DFT results

HSE06 gives rocksalt yttrium nitride (-0.75% axial strain in the [001] direction) a ρ<sub>calc</sub> of 5.901 g/cc, a mean nearest-neighbour (NN) spacing of 2.423 Å, a minimum first-shell distance around N of 2.423 Å, a maximum first-shell N–neighbour separation r<sub>max</sub> of 2.445 Å and an average transverse strain of 0.162 %. Measurements on unstrained YN (Fm-3m) find a density of 5.9 g/cm³.

PET-OMat-S (machine-learned potential) predicts that Ba<sub>2</sub>SrCoSe<sub>6</sub> [Fm-3m] has an elastic stiffness c11 of 77.03 GPa, an elastic stiffness c12 of 23.83 GPa and an elastic stiffness c44 of -2.39 GPa.